First-principles data

| formula | system | functional | remark | result |
|---|---|---|---|---|
| low-density non-crystalline InGaZnO4 (mass density 5.53 g/cm³) | O atom (bonded to 1 In, 1 Ga and 1 Zn at 1.79 to 2.16 Å), pristine structure from quench run 6 | r²SCAN | such values missed their lab check; a learned potential made the glass | ¹⁷O NMR quadrupolar coupling parameter C_Q -5.36 MHz; electric-field-gradient (EFG) asymmetry η 0.80 |
| gas-phase dissociative ionization e⁻ + cyclohexanone → C6H9O (SMILES O=C1[CH]CCCC1) + H⁺ + 2 e⁻ | - | CCSD(T)//ωB97X-D3(BJ) | - | minimum energy thermochemically required for the reaction at 0 K 17.50 eV |
| decomposition of adsorbed SiHBr3 to adsorbed SiHBr2 and adsorbed Br on silicon-terminated TiSi(210) (indexed with b < c < a) | - | RPBE//rev-vdW-DF2 | it probably has a faster way to split | barrier height from the adsorbed reactant to the transition state 0.13 eV; transition-state energy relative to the gas-phase reactant -0.33 eV |
| freestanding (001)-oriented HfO2 thin film 6 cation layers thick, cut from the ferroelectric orthorhombic Pca2_1 phase | polar axis c, each 1 by 2 cell of 52 Å² takes up 2 OH⁻ on the positive face and as many H⁺ on the negative, and has 1 O vacancy plus mid-film doping with 1 Ba for Hf | LDA on r2SCAN+rVV10 geometries | not checked against measurements; the doped film is only metastable; includes a lasting rearrangement of the host; sensitive to the arrangement of H; its sign can depend on which middle layer the dopants took | doping-induced change in the vacuum level difference (positive polar surface minus negative polar surface) -0.40 eV |
| clean Si(001)-(2×1) under +1.5% biaxial strain | reaction In (second layer) + Si (top layer) → In (top layer) + Si (second layer) (direct exchange between the top two layers; the two bonded atoms swap places directly, with no adatom or vacancy to help), surface cell area 2.44 nm² | HSE06-D3(BJ)//r2SCAN+rVV10 | not checked against measurements | activation energy barrier (Ea) 1.34 eV; backward reaction barrier 1.99 eV |
| reaction of adsorbed Si2H6 with adsorbed F to form adsorbed SiH3SiH2 and adsorbed HF on the Si-terminated (112) surface of WSi2 in the tetragonal structure | - | harmonic transition-state theory on optB88-vdW//rev-vdW-DF2 | the same calculation in rev-vdW-DF2 missed its lab check on barriers | log10 of the forward rate constant in site⁻¹ s⁻¹ at 200 °C and unit coverages -8.6; log10 of the forward rate constant in site⁻¹ s⁻¹ at 300 °C and unit coverages -5.0; log10 of the forward rate constant in site⁻¹ s⁻¹ at 400 °C and unit coverages -2.5; log10 of the reverse rate constant in s⁻¹ at 300 °C, per site at unit coverages 2.7 |
| H-transfer step from adsorbed H2O to the Ru(10-15) surface, H2O* → OH* + H* | - | RPBE//rev-vdW-DF2 | not checked against measurements | surface reaction energy ΔE, each adsorbate in its own cell -0.77 eV |
| perovskite cell of 4 SrTiO3 units with 3 of its strontium atoms replaced by barium | lowest arrangement found, (110) film at +2% biaxial strain, space group Pm, pseudocubic axes a ≤ b | LDA | not checked against measurements; for one orientation of the dopants | cell parameter a 3.944 angstrom; b 3.944 angstrom; c 4.003 angstrom; unit-cell volume per formula unit (V/Z) 62.25 Å^3; mean metal–anion–metal bridging angle between octahedra 172.4 degrees; maximum deviation of the cell angles from 90° 1.7 degrees |
| the gas-phase dissociative ionization e⁻ + NbMe3 → NbMe2⁺ + CH3 + 2 e⁻ | - | r2SCAN-D4//ωB97X-D3(BJ) | not checked against measurements | minimum energy thermochemically required for the reaction at 0 K 9.25 eV |
| gas-phase reaction [BiBr3]2 → 2 BiBr3 | - | r2SCAN-D4//PBE0-D3(BJ) | not checked against measurements | ΔH_298K of dissociation 41.8 kJ mol⁻¹ |
| β-Si3N4(0001) with 6.0 OH and 6.0 NH per nm² | reaction O-H* + HfI4 → O-HfI3* + HI, 1.50 nm² cell | rev-vdW-DF2//r2SCAN+rVV10 | not checked against measurements; the slab has a lower form | reaction energy with the products still adsorbed, referenced to the separated reactants -0.66 eV; overall reaction energy, separated reactants to separated products -0.28 eV; desorption energy E_des of the gas-phase product 0.38 eV |
| fluorinated wurtzite ZnO(10-10), with 11.9 F per nm² | surface O atom (bonded to 4 Zn; 1.7 Å below the adsorbate-free surface's top heavy atom) beside reacted HCOOH (split into CHO2 (on Zn) and H (on O)), θ = 0.75 nm⁻² | r2SCAN ΔSCF on r2SCAN+rVV10 geometries | its lab check passed, but had no case like this; the surface is metastable, as it has a lower form; other products may be lower | O 1s binding energy (referenced to the vacuum level of the adsorbate-free surface, calibrated to one measured line) 537.20 eV; O 1s core-level shift with respect to the substrate line 0.03 eV; initial-state contribution to the O 1s core-level shift relative to the substrate peak -0.22 eV; core-hole screening contribution to the O 1s BE shift relative to the substrate signal 0.25 eV |
| anatase TiO2 with 1 Mg for Ti and 1 O vacancy in 8 formula units | lowest arrangement found, stress-free, space group Cm, the ideal anatase cell's axes a ≤ b | GGA-PBEsol | the same calculation in r2SCAN+rVV10 missed its lab check; the anatase cell is probably only metastable; the cell is polar, so this may be a frozen ferroelectric's response | frequency of the soft mode polarized along a 175 cm-1; polar soft-mode frequency ωSM along b 50 cm-1; frequency of the soft mode polarized along c 342 cm-1; Δε_soft/ε_ion along a 0.22; soft-mode dielectric strength normalised to the sum over all polar phonons (E ∥ b) 0.17; soft-mode fraction of the ionic dielectric constant along c 0.28 |
| an O vacancy with added S near the interface of amorphous Al2O3 on amorphous In3GaZn2O8 | 0.4 Å into the amorphous Al2O3 from interface 1 | HSE | one site in one model | total spin magnetization in charge state +2 0.00 Bohr magnetons; shortest bond length of the S atom, to O, charge state +2 1.732 angstrom; partial charge of the sulfur atom from intrinsic atomic orbitals, charge state +2 0.15 e |
| α-Al2O3 (0001) (hydroxylated, bridging OH: 15.3 nm⁻²) | N atom (in C4H12N2Zr; bonded to 2 C and Zr; accepting an H bond from O; one of 2 alike) of the adsorbed product of the step O-H* + O-Zr(NMe2)3* → (O)2Zr(NMe2)2* + HNMe2 (earlier: Zr(NMe2)4 binds at O-H and loses NMe2 as HNMe2), θ = 0.73 nm⁻² | r2SCAN ΔSCF on r2SCAN+rVV10 geometries | its lab check passed, but had no case like this; the product may have lower forms | N 1s binding energy (referenced to the vacuum level of the adsorbate-free surface, calibrated to one measured line) 401.58 eV |
| the reaction MoCl4* + Al* → MoCl3* + AlCl* on Mo(321) | - | rev-vdW-DF2 | the barrier may be too low, as DFT didn't follow the whole path; a reactant or product has no intact minimum | TS Mo···Cl distance (bond cleavage) 2.90 angstrom; chlorine-aluminum distance in the activated complex (bond being formed) 2.50 angstrom; magnitude of the TS imaginary frequency with the slab atoms held fixed 93 cm-1; net atomic Bader charges summed over the adsorbate in the transition state -1.00 e; ΔE_ZPE‡ for the forward reaction -0.01 eV |
| gaseous RhCp(CO)(CNMe)⁻ | doublet, anion of: carbonyl(cyclopentadienyl)(methyl isocyanide)rhodium | ωB97X-D3(BJ) | - | zero-point vibrational energy 3.742 eV |
| wurtzite GaN with 16.7% Zn and 16.7% Ge on the cation sublattice | relaxed lattice parameters and positions (zero stress), one Ga32Zn8Ge8N48 SQS, no configurational averaging | r2SCAN+rVV10 | - | average effective coordination number of N 3.9; mean bond length around N 1.937 angstrom |
| elementary step CH3C(O)CHC(CH2)O* + * → CH3CCHC(CH2)O* + O* on NiSi2(111) with Si termination | - | RPBE//rev-vdW-DF2 | - | barrier height from the adsorbed reactant to the transition state 1.30 eV |
| freestanding (001)-oriented Hf0.5Zr0.5O2 thin film 6 cation layers thick, cut from the ferroelectric orthorhombic Pca2_1 phase | polar axis along c, alternating Hf/Zr layers, 1 OH⁻ added to the positive face and 1 H⁺ to the negative face per 1×2 cell (53 Å²) | PBEsol on r2SCAN+rVV10 geometries | not checked against measurements | polymorph energy of the bulk from which the slab was cut, measured from the monoclinic (P21/c) bulk 55.8 meV per cation |
| Ag diffusion along the Σ7 (321)[-111] symmetric tilt grain boundary in fcc Au | - | GGA-PBEsol | the same calculation in r2SCAN missed its lab check | energy penalty for substitutional occupancy by Ag relative to its most stable state there 0.00 eV; energy of the Ag_Au–V_Au pair relative to the most stable Ag state there 0.35 eV; ΔE of the Ag interstitial or interstitialcy vs. the most stable Ag configuration there 0.77 eV |
| polar orthorhombic (Pca21) ZrO2 with Ge on 12.5% of the cation sites, with the dopants clustered on neighbouring sites | stress-free, Zr28Ge4O64 cell | LDA | not checked against measurements | ε∞ (mean) 5.40 |
| gaseous HfCl3(SMe2) | name: trichloro(dimethyl sulfide)hafnium | ωB97M-V//ωB97X-D3(BJ) | not checked against measurements; a ground state's spin is unsure | adiabatic EA 0.73 eV |
| free-standing hexagonal BN monolayer with one N atom replaced by W | - | r2SCAN+rVV10 | the conduction band edge is a weakly bound state; such values missed their lab check | charge-state transition level (+/0) under the CBM 4.95 eV; charge-state transition level (0/-) under the CBM 1.71 eV |